* monoclinic MgSn(PO$_{4}$)$_{2}$ in C2/m: DD-RSH-CAM with spin-orbit coupling calculated bandgap energy 7.29 eV
* rhombohedral Tl$_{2}$CaS$_{2}$ in R-3m: hybrid DFT (HSE06) calculated bandgap energy 1.62 eV